compound & symmetry & system & method & remark & result \\
\hline
Ir3Rh2 & I4/mmm, No. 139 & (110) face, film thickness 3.8 Å & r2SCAN & - & work function 5.53 eV \\
TaSiTe & P4/nmm, No. 129 & Se(Te) defect, 1 of 8 replaced & LDA & - & density of states within about 0.4 eV of the Fermi level 0.431 states/eV per atom \\
SnSb4Se7 & P-3m1, No. 164 & - & r²SCAN+rVV10 & - & lattice constant a 4.058 Å; lattice constant c 22.74 Å \\
LiNbFeSn & F-43m, No. 216 & (110) face, film thickness 8.6 Å & PBEsol & - & work function 3.69 eV \\
Mg4AgGa5 & P4/mmm, No. 123 & (101) face, film thickness 6.0 Å & BEEF-vdW & doubtful & density of states within about 0.2 eV of the Fermi level 0.321 states/eV per atom \\
Cd4Hg2S5Se & P3m1, No. 156 & neutral Ne(i) defect, 36 atoms per supercell & HSE06 & - & theoretical widest gap near the Fermi level 0.867 eV; theoretical gap between filled and empty levels 0.867 eV \\
YRuCo2Ga4 & R-3m, No. 166 & Sn(Ga) defect (13-fold site), 1 of 16 replaced & BEEF-vdW & doubtful: it includes the strain energy of another functional's geometry & substitution energy 0.78 eV \\
ScNi8P2 & C2/m & (001) surface, 6.7 Å film & r2SCAN & - & theoretical band gap 0.00 eV \\
In4GaTe5 & Immm, No. 71 & - & vdW-DF-cx & doubtful & density of states within about 0.2 eV of the Fermi level 0.467 states/eV per atom \\
InSnSb & R3m, No. 160 & (11-20) face, film thickness 4.2 Å & PBEsol & - & work function 4.47 eV \\
Y2NiZnO6 & R-3, No. 148 & (11-20) face, film thickness 10.9 Å & PBEsol & - & surface energy 1.22 J/m² \\
Ti2Ru2NiAl & P3m1, No. 156 & neutral Va(Al) defect, 36 atoms per supercell & r2SCAN & - & mean outward shift of the defect site's first shell of neighbours -0.013 Å; largest shift of a host atom 0.044 Å \\
Ti2NiAl3 & P63/mmc, No. 194 & - & PBEsol & - & transverse speed of sound in a polycrystal 4.617 km/s; elastic Debye temperature 622.1 K \\
Sc2VAlO6 & R3, No. 146 & Zn(Al) defect, 1 of 4 replaced & PBEsol & - & density of states within about 0.4 eV of the Fermi level 0.349 states/eV per atom; spin polarisation near the Fermi level 99.83 %; net spin moment of the cell 7 μB; largest spin moment on one atom 1.510 μB \\
Ta8Mo & I4/mmm, No. 139 & - & HSE06 & - & density of states within about 0.2 eV of the Fermi level 0.984 states/eV per atom \\
Ca2MgNi2 & P4/mbm, No. 127 & neutral Va(Mg) defect, pure-element reservoirs, 30-atom supercell & SCAN+rVV10 & doubtful: it includes the strain energy of another functional's geometry & formation energy 1.30 eV \\